{"compound": "MgPd5Al4", "space_group": "P4/mmm, tetragonal", "system": "-3% (100) biaxial strain, out-of-plane dimension fixed", "method": "HSE06", "theoretical bandgap energy [eV]": 0.00}
{"compound": "PdS2Br6", "space_group": "P-1, triclinic", "system": "2 GPa", "method": "HSE06", "theoretical bandgap energy [eV]": 1.78}